Calculations on W2VSnS8 in P3m1 with rev-vdW-DF2 yield a volume of 19.0 Å³/atom. With GAM, we obtain for Ti3Te4 in C2/m (under an applied pressure of 4.5 GPa) a volume of 22.6 Å³/atom. With PET-OMat-S (machine-learned potential), we obtain for Ge2Si7C in R3m a lowest optical phonon at the zone centre (negative if imaginary) of 65.97 cm⁻¹. Calculations on CsNaZnS2 in C2/c with DFT-HSE06 yield a shortest distance from S to its first shell of neighbours of 2.371 Å and a longest distance from S to its first shell of neighbours of 2.417 Å. Calculations on CaLaPTe in R3m with SevenNet-0 (machine-learned potential) yield a bulk modulus of 52 GPa. With DFT-HSE06, we obtain for Sc2Ni6B in Fm-3m a density of states within about 0.2 eV of the Fermi level of 0.641 states/eV per atom. With mBEEF, we obtain for Ta3C in Cmcm a computed band gap of 0.00 eV. With DFT-HSE06, we obtain for ordered Sr1.5Ca2.5NiS6 in R32 a computed smallest direct gap of 1.057 eV. With r2SCAN+SOC, we obtain for LuPo in Fm-3m a density of states within about 0.2 eV of the Fermi level of 0.659 states/eV per atom and a mean Fermi velocity of 6.878 10⁵ m/s. With r2SCAN+D3(BJ), we obtain for NbV2Si in Ama2 a volume of 13.8 Å³/atom. Calculations on Zr3Bi2Ga in Cmcm with r2SCAN+SOC yield a density of states within about 0.4 eV of the Fermi level of 0.768 states/eV per atom. Calculations on Cd2PtO4 in Cmmm (same cell size and shape as Ca2PtO4) with DFT-r2SCAN yield a computed band gap of 0.88 eV.